- clean MgO(100) after replacing O with 2 F at 11.4 nm⁻², recoil ejection of Mg from the surface, single trajectory, Mg bonded to 5 F atoms of the slab and 0.45 Å lower than the highest atom, given 15.9 eV of kinetic energy along the outward normal, 1.41 nm² supercell, T = 0 K: r²SCAN molecular dynamics maximum force opposing ejection of the Mg atom 6.01 eV/Å, vertical rise Δz of Mg at maximum force 1.88 Å, off-normal flight angle at the point of Mg escape 13 degrees, parallel kinetic energy E∥ of Mg on clearing the surface 0.07 eV, kinetic energy of the substrate when Mg clears the surface 1.81 eV, max atomic displacement (slab atoms, at the time of Mg escape) 1.24 Å